We ran SOGGA on a (11-20) film of WTi2VC4 (about 8 Å thick) and found that its work function Φ is 4.09 eV. When a slab model of the (010) surface of In5Ge (approx. thickness 8 Å, Al instead of the outermost In) is calculated with r²SCAN, the work function Φ is 4.16 eV. We ran SOGGA on the (11-20) surface of Zr2Pd3NiAl2 (P3m1) (4.2 Å film) and found that its work function Φ is 4.36 eV. When a (110) slab of Y4AuAl3 (P4/mmm, #123) (12.6 Å thin film) is calculated with HSE06, the work function Φ is 3.56 eV. When a (0001) slab of Pt2Au (P-3m1, #164) (20.9 Å thin film) is calculated with r2SCAN+SOC, the work function Φ is 5.84 eV. When a (110) slab of Pt4Ni4Ga (I4/mmm, #139) (11.1 Å thin film) is calculated with HSE06 (remark: doubtful), the work function Φ is 5.18 eV. When a (11-20) slab of Zr2TiNbN4 (P-6m2, #187) (4.6 Å thin film) is calculated with PBEsol, the work function Φ is 3.62 eV. When a (010) slab of Ti2VN3 (P21/m, #11) (4.4 Å thin film) is calculated with PBEsol, the work function Φ is 3.57 eV.